DFT results

[HISS] titanium zinc germanide Ti2ZnGe3, thin (110)-oriented layer, around 8 Å in thickness, indices relative to the ordered structure's axes: density of states N(E) averaged over approximately E_F ± 0.2 eV = 0.320 states/eV per atom
[PBEsol] W5Mo intermetallic (P4/mmm, no. 123), (110) surface plane, 8.9 Å thick film: electron work function = 4.92 eV
[r2SCAN] IrCo6 intermetallic (P-6m2, no. 187) (remark: doubtful: it includes the strain energy of another functional's geometry): E_f = 0.05 eV per atom
[HSE06] W3MoGe2Si6 (C2/m), Al substituting for Ge, 16.7% Al: density of states N(E) averaged over approximately E_F ± 0.4 eV = 0.130 states/eV per atom
[HSE06+D3(BJ)] SiGeBi2Te6 (P31m, no. 157): directionally averaged hole effective mass (harmonic mean) = 0.248 mₑ, enthalpy of mixing ΔH_mix from the P-31m end members SiBiTe3 and GeBiTe3 = 0.640 meV atom⁻¹
[rev-vdW-DF2] yttrium palladium arsenide YPdAs (Pnma, no. 62), (100) surface plane, 3.5 Å thick film (remark: doubtful: it includes the strain energy of another functional's geometry): surface energy per unit area = 1.48 J/m²
[r2SCAN] lanthanum iridium cobalt silicide LaIrCoSi2 (I-4m2, no. 119), neutral V_{Si}, 25-site supercell, all Δμ = 0 relative to the elemental phases: formation energy = 3.39 eV
[r2SCAN] Ti5Nb2Au (I4/mmm), neutral Ti vacancy (next to 2 Au, 4 Nb and 2 Ti), 32-atom cell: average outward displacement of the defect's nearest neighbors = -0.208 angstrom, largest displacement of a host atom = 0.481 angstrom